With DFT-LDA, we obtain for Ni3TeP3Cl3 (R3) a calculated Eg of 0.00 eV. With DFT (PBEsol), we obtain for CuInC2O6 (R-3, No. 148) (biaxial ε∥ = +1.5%, (0001) plane) a calculated Eg of 0.19 eV. In experiments on unstrained GaAs (F-43m), the band gap is 1.43 eV (bulk). With HSE06@PBE, we obtain for zinc-blende gallium(III) arsenide (F-43m, No. 216) (+2% [111] uniaxial strain) a calculated Eg of 1.07 eV. Calculations on rubidium aluminate (Fd-3m, No. 227) ((110) plane strained biaxially by +3%, remaining dimensions unchanged) with HSE06@PBE yield a calculated Eg of 4.61 eV.